First-principles data

At the r²SCAN level, Y5AgAl4 in P4/mmm shows a nearest neighbours (Y–Al) of 3.11 Å and a nearest neighbours (Y–Ag) of 3.14 Å.
At the r²SCAN level, monoclinic Sr2CuAg2 in C2/m, #12 shows a bulk modulus of 35 GPa.
At the r2SCAN+rVV10 level, Zn3In2S6 in P3m1 shows a shear modulus of 25.5 GPa, a Young's modulus of 68.0 GPa, a Poisson ratio of 0.33, a density of 4.38 g/cm³, a hydrostatic bulk modulus of 67.7 GPa and a universal anisotropy index of 0.38. Measurements on Zn3In2S6 (hexagonal) find a density of 4.23 g/cm³.
According to r2SCAN+rVV10, monoclinic C10H5F5Fe in P2_1/m, #11 (remark: elastically unstable) has a density of 2.13 g/cm³.
At the r²SCAN level, Y4AsPSe2 in P2/m shows an absorption of a small sphere in water (400 to 700 nm) of 8.6 μm²/μm³ and an absorption of a small sphere in water (700 to 1350 nm) of 26 μm²/μm³.
At the r2SCAN+rVV10 level, monoclinic Ba6S5 in C2/m, #12 shows an elastic constant (C11) of 63.0 GPa, an elastic constant (C12) of 19.0 GPa, an elastic constant (C13) of 25.8 GPa, an elastic constant (C22) of 63.3 GPa, an elastic constant (C23) of 26.1 GPa and an elastic constant (C33) of 57.1 GPa.
According to r2SCAN+rVV10, Sb2Te5 in C2/m has an elastic constant (C46) of -5.3 GPa.
According to r²SCAN, orthorhombic Ba4Pd3Cu in Pmm2, #25 has a mean interband ε2 from 800 to 2500 nm of 17.
According to r2SCAN+rVV10, orthorhombic KEuPS4 in Pnma, #62 has a shear modulus of 7.7 GPa, a Young's modulus of 20.9 GPa, a Poisson ratio of 0.35, a density of 3.31 g/cm³, a hydrostatic bulk modulus of 23.1 GPa and a universal anisotropy index of 5.1.
According to r²SCAN, cubic PdPt2Se4 in Fd-3m, #227 has a volume of 21 Å³/atom.
At the r2SCAN+rVV10 level, gamma-InSe in R3m, #160 shows an electrons per atom (filled shells, In 5s) of 1.1, a band centre from the valence band top (filled shells, In 5s) of -5.68 eV, an electrons per atom (filled shells, In 5p) of 1.7, an electrons per atom (filled shells, Se 4p) of 4.5 and a band centre from the valence band top (filled shells, Se 4p) of -2.85 eV.
At the r²SCAN level, orthorhombic La5PdAg2 in Pbam, #55 shows a width of hyperbolic range of 0.00 eV and a mean interband ε2 from 800 to 2500 nm of 45.
At the r²SCAN level, LaSc3Cu8 in P3m1 shows a computed band gap of 0.0 eV.
According to r2SCAN+U, triclinic MnV4O12 in P1, #1 has a distance to the next valence band of its spin of 0.04 eV.
At the r²SCAN level, tetragonal LaNiPdP2 in P4/nmm, #129 shows a plasma frequency of 3.53 eV, a rms Fermi velocity of 4.74 ×10⁵ m/s, a resistivity times mean free path of 19.9 ×10⁻¹⁶ Ω m², a lowest plasma frequency of 2.64 eV, a highest plasma frequency of 3.90 eV and a resistivity times mean free path along best axis of 15.7 ×10⁻¹⁶ Ω m².
According to r²SCAN, cubic U4Re7Si6 in Im-3m, #229 has a shear modulus of 120 GPa, a Young's modulus of 303 GPa, a Poisson ratio of 0.26, a density of 14.5 g/cm³, a hydrostatic bulk modulus of 213 GPa and a universal anisotropy index of 0.00.
At the r²SCAN level, La2Cu3Zn5 in P-4m2 shows an electrons per atom (filled shells, Zn 3d) of 10 and a band centre from the Fermi level (filled shells, Zn 3d) of -7.35 eV.
According to r²SCAN, Sc2As in Pnma has a states at the Fermi level of 0.52 per eV per atom.
At the r2SCAN+U+rVV10 level, rhombohedral RbK2VBr6 in R3, #146 shows an effective density of valence states at 300 K of 1.1e+21 per cm³, a distance to the next valence band of its spin of 0.00 eV and a distance to the valence top of the other spin of 0.38 eV.
According to r²SCAN, trigonal Mo2Zn9Al3 in P-3m1, #164 has an electrons per atom (filled shells, Mo 4d) of 6.2, a band centre from the Fermi level (filled shells, Mo 4d) of -2.33 eV, an electrons per atom (filled shells, Zn 3d) of 10, a band centre from the Fermi level (filled shells, Zn 3d) of -7.72 eV, an electrons per atom (filled shells, Al 3p) of 2.5 and a band centre from the Fermi level (filled shells, Al 3p) of -4.13 eV.
According to r²SCAN, tetragonal MgAuZn2 in I-4m2, #119 has a states at the Fermi level per eV per atom of its element (Au 5d) of 0.047 and a states at the Fermi level per eV per atom of its element (Zn 3d) of 0.005.
At the r²SCAN level, monoclinic CuAuSeS3 in P2_1/m, #11 shows a bulk over shear modulus of 1.70, a longitudinal sound speed of 3.64 km/s, a transverse sound speed of 2.09 km/s, a mean sound speed of 2.32 km/s, a Debye temperature of 252 K and a minimum lattice thermal conductivity of 0.58 W/(m K).
At the r²SCAN level, tetragonal Pd7AuGa2 in I4/mmm, #139 shows a nearest neighbours (Pd–Ga) of 2.48 Å, a nearest neighbours (Pd–Au) of 2.82 Å and a nearest neighbours (Pd–Pd) of 2.82 Å.
At the r²SCAN level, rhombohedral ZnMn3Cr8S16 in R3m, #160 shows an electrons per atom (filled shells, Zn 3d) of 10, a band centre from the valence band top (filled shells, Zn 3d) of -6.72 eV, an electrons per atom (filled shells, Mn 3d) of 5.3, a band centre from the valence band top (filled shells, Mn 3d) of -2.62 eV, an electrons per atom (filled shells, Cr 3d) of 4.7 and a band centre from the valence band top (filled shells, Cr 3d) of -2.13 eV.
According to r2SCAN shifted to the HSE06 gap+SOC, orthorhombic BaPb2Te3 in Immm, #71 has a refractive index at long wavelengths of 3.82, an electronic permittivity of 14.6, a refractive index at 589 nm of 4.76, a birefringence at long wavelengths of 0.379, a birefringence at 589 nm of 0.330 and an onset of direct absorption at 1 per μm of 1.13 eV.
According to r²SCAN, tetragonal V3W in P4/mmm, #123 has a net moment of 0.0 μB/atom.
At the r²SCAN level, trigonal Nb2Ru in P-3m1, #164 shows a states at the Fermi level per eV per atom of its element (Nb 4d) of 0.39 and a states at the Fermi level per eV per atom of its element (Ru 4d) of 0.31.
At the r²SCAN level, tetragonal MnCuAl2 in P4/mmm, #123 shows a wavelength (dip in reflectance) of 550 nm and a reflectance (dip in reflectance) of 56 %.
At the r2SCAN+U shifted to the HSE06 gap level, monoclinic NaMn2Cl6 in C2/m, #12 shows a refractive index at 589 nm (at 39° from c) of 1.74, a refractive index at 589 nm (at 42° from a) of 2.08 and a refractive index at 589 nm (along b) of 2.31.
At the r²SCAN level, orthorhombic CaFeHf2N4 in Cmcm, #63 shows a nearest neighbours (Fe–N) of 1.90 Å, a nearest neighbours (Hf–N) of 2.11 Å and a nearest neighbours (Ca–N) of 2.44 Å.
At the r2SCAN+U level, monoclinic KCoSnO4 in P2/m, #10 shows an electrons per atom (filled shells, K 3p) of 6.0, a band centre from the valence band top (filled shells, K 3p) of -11.88 eV, an electrons per atom (filled shells, Co 3d) of 7.2, a band centre from the valence band top (filled shells, Co 3d) of -1.61 eV, an electrons per atom (filled shells, Sn 5s) of 0.7 and a band centre from the valence band top (filled shells, Sn 5s) of -6.04 eV.
At the r²SCAN level, Bi12GaO20 in I23 shows an interband ε2 (0.5 eV) of 1.1, an interband ε2 (0.75 eV) of 0.69, an interband ε2 (1 eV) of 0.20, an interband ε2 (1.25 eV) of 0.77, an interband ε2 (1.5 eV) of 1.0 and an interband ε2 (2 eV) of 0.29.